* ordered CdSe₀.₃₇₅Te₀.₆₂₅ (No. 8), Zn atom occupying a Cd lattice site (site 5 of 5), on 1 of 16 sublattice sites: PBEsol computed largest energy gap near the Fermi level 0.495 eV, computed HOMO-LUMO energy gap ΔE_HL 0.495 eV
* Bi₂BrClO₂ (No. 99), Cd atom occupying a Bi lattice site (site 2 of 2), on 1 of 8 sublattice sites: r2SCAN+D3(BJ) computed largest energy gap near the Fermi level 2.921 eV, computed HOMO-LUMO energy gap ΔE_HL 0.000 eV